At the r2SCAN+rVV10 level, Fm-3m ZrO2(111) on Fd-3m C(110), fit 2 shows a minimum distance across the interface d$_{min}$ of 1.41 Å.